At the r2SCAN ΔSCF on r2SCAN+rVV10 geometries level, a Cl atom (bonded to Zn of the surface; accepting an H bond from O) of reacted SiCl4 (split into Cl3Si (on O) and Cl (on Zn)) on hydroxylated wurtzite ZnO(0001) (5.6 bridging OH/nm²) (at a coverage of 0.92/nm²) (remark: its lab check passed, but had no case like this; the slab has an unscreened polarization field; the slab's own field lowers the top's lines by roughly 0.2 eV against the substrate's; other products may be lower) shows a core-level Cl 2p3/2 binding energy (from the vacuum level of the adsorbate-free surface, calibrated to one measured line) of 201.27 eV.
At the B2GP-PLYP-D3(BJ)//ωB97X-D3(BJ) level, the gas-phase ion-pair formation e⁻ + LaCl2(SMe) → LaCl2⁺ + SMe⁻ + e⁻ (remark: not checked against measurements) shows a thermochemical threshold energy at 0 K of 7.96 eV.
According to RPBE//rev-vdW-DF2, W(CH3C(CH2)(CH3)N)((CH3)3CN)(N(CH3)2)2 adsorbed on Si-terminated tetragonal WSi2(112) (remark: the same calculation in rev-vdW-DF2 missed its lab check) has a formation energy (against W(s), CH4(g), NH3(g) and H2(g)) of 12.91 eV.
At the LAK on r2SCAN geometries level, an O atom (bonded to 3 In; 1.81 Å from the defect) at interstitial H (charge +1; as a hydroxyl; nearest metals Ga at 2.4 Å, In at 2.5 Å, In at 2.7 Å, In at 2.9 Å and In at 3.0 Å) in non-crystalline InGaZnO4 (remark: such values missed their lab check; a learned potential made the glass) shows a quadrupole coupling C_Q of ¹⁷O of 3.50 MHz.
According to HSE06 on r2SCAN geometries, an O atom (of a hydroxyl; neighbours Zn at 1.98 Å (which has 4 O), In at 2.17 Å (5 O), Zn at 2.33 Å (5 O); H at 0.996 Å; 1.0 Å from the defect) at interstitial H (charge +1; as a hydroxyl; nearest metals Zn at 2.5 Å, In at 2.6 Å, Zn at 2.6 Å, Zn at 2.6 Å and Zn at 2.6 Å) in In-Zn-O in the amorphous phase (In:Zn at. ratio 1:3) (remark: such values missed their lab check; a learned potential made the glass) has a quadrupole coupling C_Q of ¹⁷O of -4.69 MHz and a field-gradient asymmetry η of 0.71.
At the r2SCAN + SOC + Boltzmann transport with a constant mean free path level, Pb2BiAuTe2S3 (space group Pmmn) (DFT-r2SCAN optimised structure, a0 < c0 < b0) (remark: the same calculation in r2SCAN missed its lab check; without dispersion, so weakly bound layers or chains may lie too far apart; so anisotropic that a polycrystal's value can lie far from the mean; numerically unsure, as it hardly conducts in one direction) shows an ordinary weak-field Hall coefficient at 295 K (negative if electron-like) (field along a) of -88.9 ×10⁻¹⁰ m³/C, an ordinary weak-field Hall coefficient at 295 K (negative if electron-like) (field along b) of 21.4 ×10⁻¹⁰ m³/C, an ordinary weak-field Hall coefficient at 295 K (negative if electron-like) (field along c) of -21.9 ×10⁻¹⁰ m³/C and an ordinary weak-field Hall coefficient at 295 K (negative if electron-like) (averaged over directions) of -29.8 ×10⁻¹⁰ m³/C.
According to DD-PBE0 on HSE06 geometries, Si replacing Al paired with an O vacancy defect in corundum (aluminum(III) oxide) (charge 0, spin 1/2, about C1 symmetry, nucleus: Si with 3 O at 1.78 to 1.93 Å, part of the defect and with the most spin) (remark: this charge is never the stable one; the isotropic part lacks core polarization) has an isotropic ²⁹Si hyperfine coupling a of -1722 MHz and an axial ²⁹Si hyperfine coupling b (A∥ = a + 2b) of -14.9 MHz.
At the HSE06 level, Ru replacing Hf in monoclinic hafnium(IV) oxide (-1 charge state, S = 1/2, symmetry close to C1) shows a net spin on all the Hf atoms of 0.01 electrons, a net spin on all the O atoms of 0.13 electrons and a net spin on all the Ru atoms of 0.86 electrons.
According to r2SCAN-D4//ωB97X-D3(BJ), the gas-phase dissociative electron attachment e⁻ + HfOF → HfO + F⁻ (remark: not checked against measurements) has a thermochemical threshold energy at 0 K of 3.04 eV.
According to r2SCAN-D4/SMD//B3LYP-D4 with no outer waters, the aqueous conversion of [Sn(OH)2(H2O)] (distorted trigonal pyramidal, singlet) to [Sn(OH)2(H2O)2] (seesaw, singlet) (balanced by liquid water) (remark: not checked against measurements) has a standard Gibbs energy change at 25 °C of 8.7 kJ/mol.
At the r2SCAN+rVV10//rev-vdW-DF2 level, the Mo(110) surface reaction step MoO2F2(s) + AlH2(s) → AlH2F(s) + MoO2F(s), with (s) denoting an adsorbed surface species (remark: this method puts whole depositions too far uphill) shows a reaction energy (each species adsorbed separately) of -1.14 eV.
At the HSE06 level, Sn on Y's site in cubic Y2O3 (space group Ia-3) (on the 8a site with 6 O neighbours at a mean 2.28 Å) (remark: a charge may not be stable; the carriers may be the host's own; the host's gap may be too narrow; this method missed its lab check) shows a transition level above valence band (-1/-3) of 5.37 eV and a transition level below conduction band (-1/-3) of 0.29 eV.
According to r2SCAN+rVV10, atomic oxygen on the bare Ti(0001) surface (surface coverage 0.84 /nm²) (remark: the slab's magnetism is unchecked; the slab's magnetism is probably much exaggerated; some Bader basins are ill defined) has a net Bader charge on the adsorbate of -1.28 e.
According to GGA-PBEsol, the band of the twist of BH2 bonded to two Si (one mode per cell) at the reacting site after the step BH3(g) + H* → BH2* + H2(g) (at a surface Si atom) on Si(001)(2×1)-H (in-plane cell area of 2.4 nm²) (remark: not checked against measurements; the product may have lower forms) has an infrared intensity (per cell, field normal to the surface) of 0.0 km/mol.
According to HSE06, the Si interstitial in rutile (titanium(IV) oxide) (remark: this charge state isn't settled) has a distance from the Si atom to its nearest neighbour, O (charge +4) of 1.62 Å.
According to r²SCAN, the Σ3 asymmetric tilt GB in fcc Al, (44-5) plane of one grain facing (-2-27) of the other, tilt axis [1-10] (remark: not checked against measurements) has a work of separation of 1.59 J/m².
At the HSE06 level, an interstitial O2 molecule in amorphous In-Ga-Zn oxide (In:Ga:Zn = 1:4:1) (at a site beside a void where it rests at charge 0 as a triplet O2 molecule, with O bonded to no metal, and O bonded to no metal, Fermi level at the conduction band minimum, against O2 gas) (remark: a learned potential made the glass; not checked against measurements, and a related check on crystals missed; without dispersion; one site in one model) shows a formation energy (charge 0) of 0.92 eV, a formation energy (charge -1) of -0.04 eV and a formation energy (charge -2) of -0.70 eV.
At the scalar-relativistic PBE0 level, the magnesium–cesium neutral-atom pair in isolation (ΔE = E_pair − ΣE_atom, lowest electronic state identified) (remark: not checked against measurements) shows an interaction energy (0.2 Å apart) of 11407.5 eV, an interaction energy (0.25 Å apart) of 7042.7 eV, an interaction energy (0.3 Å apart) of 4692.2 eV, an interaction energy (0.35 Å apart) of 3252.9 eV, an interaction energy (0.4 Å apart) of 2296.9 eV and an interaction energy (0.45 Å apart) of 1666.0 eV.
According to HSE06, oxygen vacancy in amorphous In–Ga–Zn–O (In:Ga:Zn = 1:2:1) (independent structural model 4 with 171 atoms) (remark: a learned potential made the glass; not checked against measurements; corrected for the glass's own relaxation) has a long-range migration barrier from the deepest site (charge +2) of 1.86 eV.
At the r2SCAN+rVV10 level, a free-standing (110) slab of polar orthorhombic (Pca21) ZrO2 with 8 cation layers (polar axis [001], 1 added O (peroxo) per side per 37 Å² cell) (remark: not checked against measurements) shows a mean bond length in cation layer 1 (counted from the surface, mean of both faces) of 2.102 Å, a mean bond length in cation layer 2 (counted from the surface, mean of both faces) of 2.154 Å, a mean bond length in cation layer 3 (counted from the surface, mean of both faces) of 2.150 Å and a mean bond length in cation layer 4 (counted from the surface, mean of both faces) of 2.141 Å.
At the RPBE//rev-vdW-DF2 level, Rh(CH2CHCH2)2(ads) → Rh(CH2CHCH2)(ads) + CH2CHCH2(ads) on Rh(211) (remark: this method puts whole depositions too far uphill) shows a reaction energy (each species adsorbed separately) of -0.74 eV.
At the RPBE on r2SCAN+rVV10 geometries level, isolated W atom on free-standing monolayer 1H-MoS2 containing a tilt grain boundary of misorientation angle 21.8° made of 5- and 7-membered rings with S-S homoelemental bonds (remark: the same calculation in r2SCAN+rVV10 missed its lab check) shows a binding energy (at its deepest site, against the free atom, positive if bound) of 8.04 eV and an energy relative to an adatom on the pristine sheet (at its deepest site) of -6.74 eV.
According to ωB97M-V//ωB97X-D3(BJ), the gas-phase dissociation PO2F⁺ → PO2 + F⁺ (remark: not checked against measurements) has a dissociation energy at 0 K of 9.86 eV.
According to CCSD(T)//ωB97X-D3(BJ), the electron-induced dipolar dissociation of gaseous TaH2F3 into F⁻ and TaH2F2⁺ (remark: not checked against measurements) has a thermochemical threshold energy at 0 K of 10.49 eV.
At the RPBE + Boltzmann transport level, α′-Ag3In (space group Pm-3m) (remark: the same calculation in r2SCAN missed its lab check) shows a phonon-limited resistivity at 295 K of 6.88 μΩ cm, a phonon-limited resistivity at 373 K of 8.71 μΩ cm and a phonon-limited resistivity at 673 K of 15.6 μΩ cm.
At the B2GP-PLYP-D3(BJ)//ωB97X-D3(BJ) level, gaseous AlF2I (name: difluoroiodoaluminium) (remark: not checked against measurements) shows a vertical electron affinity of 0.19 eV, an adiabatic electron affinity of 1.24 eV and an anion vertical detachment energy of 2.40 eV.
At the CCSD(T)//ωB97X-D3(BJ) level, the gas-phase reaction NH3 + Si(CH3)(OSiH3)3 → CH4 + Si(NH2)(OSiH3)3 (second reactant: a molecular model of a methyl; surface modeled: a low-k organosilicate) (remark: not checked against measurements) shows an activation enthalpy at 298 K (from separated reactants, singlet path) of 211.5 kJ/mol.
According to r²SCAN, substitutional Mo on Si sites at the (112)[1-10] symmetric tilt grain boundary of C11b-MoSi2 (antisite atoms at a planar density of 1 per 0.82 nm²) (remark: not checked against measurements; the antisite atom relaxes over 1 Å off that site) has a segregation energy from a substitutional site in bulk MoSi2 (negative if bound) (most stable site) of -2.63 eV.
According to TASK, a C vacancy near the interface of SiO2 on 4H-SiC(11-20) (0.8 Å into the 4H-SiC from interface 2, at a site bonded to 1 O + 3 Si) (remark: one site in one model; not converged with the cell's size; a charge may be bound only by the small cell; an unsure charge correction; the same calculation in HSE06 missed its lab check) has an effective correlation energy U (charge -3) of 2.82 eV.
According to r2SCAN+rVV10//rev-vdW-DF2, the reaction Ni(iPr-amd)2* → Ni(CH3CH(CH3)NC(CH2)NCH(CH3)CH3)(iPr-amd)* + H* on Ni/Si-terminated NiSi(111) (iPr-amd: N,N'-diisopropylacetamidinate) (remark: the same calculation in rev-vdW-DF2 missed its lab check) has an activation barrier from the adsorbed reactant of 1.20 eV and an energy of the transition state relative to the gas-phase reactant of -2.68 eV.
At the r2SCAN with semicore states level, an In atom (bonded to 6 O at 2.08 to 2.37 Å) in amorphous In-Ga-Zn oxide (In:Ga:Zn = 2:3:1) (defect-free, quenched sample 2) (remark: such values missed their lab check, which had only other elements; a learned potential made the glass) shows a quadrupole coupling C_Q of ¹¹⁵In of 204 MHz.
At the r2SCAN+rVV10//rev-vdW-DF2 level, the reaction SiI2N(CH3)2* → N(CH3)2* + SiI2* on Si-terminated NbSi2(10-12) (remark: the same calculation in rev-vdW-DF2 missed its lab check) shows an activation barrier from the adsorbed reactant of 0.54 eV.